First-principles data

At the ωB97M-V/SMD//B3LYP-D4 with no outer waters level, the aqueous equilibrium [Bi(NH3)5(H2O)2]³⁺ + NH3 ⇌ [Bi(NH3)6(H2O)]³⁺ + H2O (remark: this method missed its lab check; the method's mean absolute error on like measurements is 8.1 log units) shows a log10 of the binding constant at 25 °C of 0.8 and a standard Gibbs energy of reaction at 25 °C of -4.8 kJ/mol.

At the ωB97M-V/C-PCM//B3LYP-D4 with no outer waters level, the binding of F⁻ to [Fe(H2O)6]²⁺ in aqueous solution to form [FeF(H2O)5]⁺ and H2O (remark: the same calculation in ωB97M-V/SMD missed its lab check) shows a log10 of the binding constant at 25 °C of 16.9.

At the r2SCAN-D4/SMD//B3LYP-D4 with no outer waters level, the substitution of NH3 for H2O in aqueous [Ru(NH3)4(H2O)2]²⁺ to form [Ru(NH3)5(H2O)]²⁺ (remark: the same calculation in ωB97M-V/SMD missed its lab check; the method's mean absolute error on like measurements is 8.8 log units) shows a log10 of the binding constant at 25 °C of 6.9.

At the LC-ωPBE-D3(BJ)/SMD//B3LYP-D4 with no outer waters level, [Pt(H2O)4]²⁺ + C3H2O4²⁻ = [Pt(C3H2O4)(H2O)2] + 2 H2O (aqueous) (ligand, in any protonation state: malonate) (remark: the same calculation in ωB97M-V/SMD missed its lab check; the method's mean absolute error on like measurements is 8.8 log units; a structure keeps a stray imaginary mode) shows a log10 of the binding constant at 25 °C of 26.5.

According to PBE0-D3(BJ)/SMD//B3LYP-D4 with no outer waters, F⁻ binding to [CeF(H2O)7]³⁺ in water to give [CeF2(H2O)6]²⁺ and H2O (remark: the same calculation in ωB97M-V/SMD missed its lab check; the method's mean absolute error on like measurements is 8.8 log units) has a log10 of the binding constant at 25 °C of 27.2.

According to ωB97M-V/SMD//B3LYP-D4 with 12 explicit outer waters, the aqueous complexation of [Cr(H2O)6]³⁺ with the dianion C6H4O2²⁻ yielding [Cr(C6H4O2)(H2O)4]⁺ plus 2 H2O (ligand, in any protonation state: catecholate) (remark: this method missed its lab check; the method's mean absolute error on like measurements is 1.8 log units) has a log10 of the binding constant at 25 °C of 22.7 and a standard Gibbs energy of reaction at 25 °C of -129.7 kJ/mol.

According to r2SCAN-D4/SMD//B3LYP-D4 with 12 explicit outer waters, the conversion of [Cd(H2O)7]²⁺ to [Cd(C6H5N3)(H2O)5]²⁺ in water with uptake of one C6H5N3 and loss of 2 H2O (ligand, in any protonation state: benzotriazole) (remark: the same calculation in ωB97M-V/SMD missed its lab check; the method's mean absolute error on like measurements is 1.9 log units) has a log10 of the binding constant at 25 °C of 2.4.

At the ωB97M-V/C-PCM//B3LYP-D4 with no outer waters level, the ligand exchange reaction [In(H2O)6]³⁺ + C3H3N2⁻ → [In(C3H4N2)(OH)(H2O)4]²⁺ + H2O in water (ligand, in any protonation state: pyrazole) (remark: the same calculation in ωB97M-V/SMD missed its lab check) shows a log10 of the binding constant at 25 °C of 33.1.

According to PBE0-D3(BJ)/SMD//B3LYP-D4 with no outer waters, the aqueous equilibrium [AgI(H2O)] + I⁻ ⇌ [AgI2]⁻ + H2O (remark: the same calculation in ωB97M-V/SMD missed its lab check; the method's mean absolute error on like measurements is 8.8 log units) has a log10 of the binding constant at 25 °C of 10.9.

According to r2SCAN-D4/SMD//B3LYP-D4 with 12 explicit outer waters, [MoF6(H2O)] + F⁻ = [MoF7]⁻ + H2O in water (remark: the same calculation in ωB97M-V/SMD missed its lab check; the method's mean absolute error on like measurements is 1.9 log units) has a log10 of the binding constant at 25 °C of 2.9.

According to r2SCAN-D4/SMD//B3LYP-D4 with no outer waters, the aqueous equilibrium [TeCl4(H2O)2] + Cl⁻ ⇌ [TeCl5]⁻ + 2 H2O (remark: the same calculation in ωB97M-V/SMD missed its lab check; the method's mean absolute error on like measurements is 8.8 log units) has a log10 of the binding constant at 25 °C of 11.8.

At the PBE0-D3(BJ)/SMD//B3LYP-D4 with no outer waters level, ligand exchange in water ([Au(H2O)2]⁺ + C3H3N2⁻ ⇄ [Au(C3H4N2)(OH)] + H2O) (ligand, in any protonation state: imidazole) (remark: the same calculation in ωB97M-V/SMD missed its lab check; the method's mean absolute error on like measurements is 8.8 log units) shows a log10 of the binding constant at 25 °C of 30.1.

According to r2SCAN-D4/SMD//B3LYP-D4 with no outer waters, Cl⁻ binding to [Co(H2O)6]³⁺ in water to give [CoCl(H2O)5]²⁺ and H2O (remark: the same calculation in ωB97M-V/SMD missed its lab check; the method's mean absolute error on like measurements is 8.8 log units) has a log10 of the binding constant at 25 °C of 15.7.

According to ωB97M-V/C-PCM//B3LYP-D4 with no outer waters, the aqueous equilibrium [Cd(H2O)7]²⁺ + HO2⁻ ⇌ [Cd(HO2)(H2O)5]⁺ + 2 H2O (ligand, in any protonation state: peroxide) (remark: the same calculation in ωB97M-V/SMD missed its lab check; a structure keeps a stray imaginary mode) has a log10 of the binding constant at 25 °C of 16.2.

According to ωB97M-V/C-PCM//B3LYP-D4 with no outer waters, the substitution of C2H3N for H2O in aqueous [Zn(H2O)6]²⁺ to form [Zn(C2H3N)(H2O)5]²⁺ (ligand, in any protonation state: acetonitrile) (remark: the same calculation in ωB97M-V/SMD missed its lab check) has a log10 of the binding constant at 25 °C of -1.2.

At the DLPNO-CCSD(T)/CBS//B3LYP-D4 plus ωB97M-V/SMD solvation with no outer waters level, the complex formation step NH3 + [Ir(NH3)4(H2O)2]³⁺ ⇌ [Ir(NH3)5(H2O)]³⁺ + H2O in aqueous medium (remark: the same calculation in ωB97M-V/SMD missed its lab check; the method's mean absolute error on like measurements is 9.5 log units) shows a log10 of the binding constant at 25 °C of 12.4.